compound & symmetry & case & method & remark & ΔEf [eV/atom] \\
\hline
Cs4Pd2Te3Se & C2/m, #12 & Cm order with 0% unlike pairs & HSE06 & - & -0.99 \\
Sn2Ge5Si & Pmm2 & - & PBEsol & - & 0.07 \\
MoWAl10 & P312 & - & PBEsol & - & -0.20 \\
Co2Pt5Pd3Si5 & R3m, #160 & - & PBEsol & - & -0.21 \\
LaYAsSb & R3m, #160 & - & PBEsol & - & -1.38 \\
CaAgSb & P-6m2, #187 & - & HSE06 & doubtful: it includes the strain energy of another functional's geometry & -0.75 \\
Hf3ScAs2 & P-4m2 & - & r2SCAN & - & -0.79 \\
Pb3ZrTi2O9 & P4/mmm, #123 & - & SevenNet-0 (machine-learned potential) & - & -2.34 \\